- AlFeMnMo in P4mm, titanium at the manganese position, 1 in every 8 substituted: r²SCAN DOS within ~0.4 eV of E<sub>F</sub> 0.560 states/eV per atom
- Ni<sub>4</sub>Sr<sub>3</sub>Ge<sub>4</sub> in I-43m, neutral strontium vacancy, 33-atom simulation cell: HSE DOS within ~0.4 eV of E<sub>F</sub> 0.468 states/eV per atom
- PdTi<sub>2</sub>Si<sub>2</sub> in C2/m: AM05 DOS within ~0.4 eV of E<sub>F</sub> 0.625 states/eV per atom
- rhombohedral Ni<sub>3</sub>C, aluminum at the nickel position, 16.7% Al doping: HSE DOS within ~0.4 eV of E<sub>F</sub> 0.254 states/eV per atom
- Zr<sub>4</sub>AsN<sub>2</sub>S in P-6m2, neutral native sulfur interstitial, 32-atom simulation cell: GGA-PBEsol DOS within ~0.4 eV of E<sub>F</sub> 0.380 states/eV per atom
- Zr3Pt5 in P4/mmm: GGA-PBEsol DOS within ~0.4 eV of E<sub>F</sub> 0.461 states/eV per atom
- Mo<sub>5</sub>W<sub>2</sub>Nb in I4/mmm, neutral niobium-on-tungsten antisite defect, 32-atom simulation cell: SCAN+rVV10 DOS within ~0.4 eV of E<sub>F</sub> 0.455 states/eV per atom
- TaSe2 in P-6m2, Ti substituting for Ta (site 2 of 3), 1 in 16: HSE06+D3(BJ) (remark: doubtful: the cells may differ in a second way, such as a distortion that only some of them made, so their differences needn't come from the stated change) DOS within ~0.4 eV of E<sub>F</sub> 0.416 states/eV per atom
- Bi<sub>2</sub>EuO<sub>4</sub>Br in P4/mmm: GGA-PBEsol DOS within ~0.4 eV of E<sub>F</sub> 0.659 states/eV per atom, spin polarization near the Fermi level 99.78 %, maximum atom-resolved spin moment 6.066 Bohr magnetons
- Zr<sub>5</sub>Ge<sub>3</sub> in Fmmm, silicon at the germanium position (9-fold site), 1 in every 12 substituted: GGA-PBEsol DOS within ~0.4 eV of E<sub>F</sub> 0.899 states/eV per atom
- NiPdGe in P4/nmm, lead at the palladium position, 1 in every 8 substituted: r²SCAN DOS within ~0.4 eV of E<sub>F</sub> 0.390 states/eV per atom
- Rh<sub>8</sub>Sr<sub>3</sub>B<sub>6</sub> in Fmmm, neutral rhodium vacancy (site 2 of 3), 34-atom simulation cell: r²SCAN DOS within ~0.4 eV of E<sub>F</sub> 0.255 states/eV per atom
- Zn<sub>9</sub>Zr<sub>2</sub>Y in C2/m, scandium at the zirconium position, 1 in every 6 substituted: r²SCAN DOS within ~0.4 eV of E<sub>F</sub> 0.614 states/eV per atom
- Pt<sub>2</sub>SrAs<sub>2</sub> in P2<sub>1</sub>/c, (010) slab, 6.7 Å thick film: mBEEF DOS within ~0.4 eV of E<sub>F</sub> 0.557 states/eV per atom
- Heusler Rh<sub>2</sub>MnSi: r²SCAN DOS within ~0.4 eV of E<sub>F</sub> 0.304 states/eV per atom, spin polarization near the Fermi level 46.73 %, maximum atom-resolved spin moment 3.841 Bohr magnetons
- CaSi<sub>3</sub> in I4/mmm, titanium at the calcium position (17-fold site), 1 in every 16 substituted: HSE DOS within ~0.4 eV of E<sub>F</sub> 0.293 states/eV per atom
- SrAu3Ag2 in P6/mmm, neutral Au vacancy, 36-atom cell: HSE DOS within ~0.4 eV of E<sub>F</sub> 0.312 states/eV per atom
- SmTl in Pm-3m, neutral Sm vacancy, 32-atom cell: r²SCAN (remark: doubtful: the cell isn't fully relaxed) DOS within ~0.4 eV of E<sub>F</sub> 2.125 states/eV per atom, spin polarization near the Fermi level 52.39 %, net magnetic moment of the simulation cell (spin only) 82.19 Bohr magnetons, maximum atom-resolved spin moment 5.784 Bohr magnetons
- TaHfSSe<sub>3</sub> in P3m1, neutral native sulfur interstitial, 24-atom simulation cell: rVV10 (remark: doubtful: the average over energy may be far from the value at the Fermi level itself, and can even change the other way) DOS within ~0.4 eV of E<sub>F</sub> 0.293 states/eV per atom
- InSb<sub>2</sub>Te<sub>3</sub>Se in Pm: MS1 DOS within ~0.4 eV of E<sub>F</sub> 0.371 states/eV per atom
- Zn<sub>2</sub>PdMg<sub>5</sub> in Fmmm: SOGGA DOS within ~0.4 eV of E<sub>F</sub> 0.313 states/eV per atom
- SnYMg<sub>14</sub> in Amm2: OFR2 DOS within ~0.4 eV of E<sub>F</sub> 0.472 states/eV per atom
- Fe<sub>3</sub>O<sub>4</sub> in I4<sub>1</sub>/amd, arsenic at the oxygen position, 1 in every 16 substituted: r²SCAN DOS within ~0.4 eV of E<sub>F</sub> 0.470 states/eV per atom, spin polarization near the Fermi level -79.46 %, net magnetic moment of the simulation cell (spin only) 51.43 Bohr magnetons, maximum atom-resolved spin moment 3.926 Bohr magnetons
- Mn<sub>5</sub>Si<sub>3</sub> in P6<sub>3</sub>/mcm: r²SCAN (remark: doubtful: a missing or small moment may come from starting with too little spin, or none) DOS within ~0.4 eV of E<sub>F</sub> 0.927 states/eV per atom
- CrMn<sub>4</sub>Se<sub>8</sub> in R-3m: MGGAC DOS within ~0.4 eV of E<sub>F</sub> 0.293 states/eV per atom, spin polarization near the Fermi level 99.12 %, maximum atom-resolved spin moment 4.351 Bohr magnetons
- Pd<sub>2</sub>Sr<sub>2</sub>Si<sub>3</sub>Ge<sub>3</sub> in C2: r²SCAN DOS within ~0.4 eV of E<sub>F</sub> 0.326 states/eV per atom, ΔH<sub>mix</sub> relative to SrPdSi<sub>3</sub> (I4mm) and SrPdGe<sub>3</sub> (I4mm) 6.106 meV/atom
- Pt<sub>3</sub>NiNb<sub>8</sub> in I4mm: GGA-PBEsol DOS within ~0.4 eV of E<sub>F</sub> 0.847 states/eV per atom, isotropic shear modulus μ (Hill approximation) 60.91 GPa, modulus of elasticity (Hill average) 166.7 GPa, maximum zone-centre phonon frequency ω<sub>max</sub> of the modelled cell 243.7 cm⁻¹, ΔH<sub>mix</sub> relative to Nb<sub>2</sub>Pt (P4/nmm) and Nb<sub>2</sub>Ni (P4/nmm) -1.598 meV/atom, Poisson's ratio ν<sub>H</sub> in the Hill approximation 0.368
- H-phase AlTi<sub>2</sub>N: WC DOS within ~0.4 eV of E<sub>F</sub> 0.446 states/eV per atom
- Cu<sub>3</sub>NiO<sub>6</sub> in Cmmm: MS1 DOS within ~0.4 eV of E<sub>F</sub> 0.253 states/eV per atom, spin polarization near the Fermi level -14.48 %, maximum atom-resolved spin moment 0.974 Bohr magnetons
- ZrHf<sub>3</sub>C<sub>3</sub>N in Cm, neutral nitrogen vacancy (next to 3 Hf and 3 Zr), 48-atom simulation cell: GGA-PBEsol (remark: doubtful: it relaxed to a cell whose proportions differ from the given one's by over 8%) DOS within ~0.4 eV of E<sub>F</sub> 0.168 states/eV per atom
- Cu<sub>4</sub>AgF<sub>8</sub> in C2/m: GGA-PBEsol DOS within ~0.4 eV of E<sub>F</sub> 0.378 states/eV per atom, spin polarization near the Fermi level -98.29 %, maximum atom-resolved spin moment 0.570 Bohr magnetons
- GaInYLa in P4mm, neutral yttrium vacancy, 32-atom simulation cell: GGA-PBEsol DOS within ~0.4 eV of E<sub>F</sub> 0.673 states/eV per atom